First-principles data

Q: What does HISS give for MgNbCu2 (space group Fm-3m, no. 225)?
A: The D(E) averaged from about 0.2 eV below to about 0.2 eV above EF is 0.415 states/eV per atom, the mean Fermi velocity ⟨vF⟩ is 5.640 10⁵ m/s, the Hill shear modulus is 62.00 GPa, the Hill-averaged Young's modulus is 160.4 GPa, the C11 is 179.6 GPa and the C12 is 105.0 GPa.

Q: What does PBEsol+SOC give for ScPtNiCu (space group Pmmm, no. 47)?
A: The D(E) averaged from about 0.2 eV below to about 0.2 eV above EF is 0.226 states/eV per atom.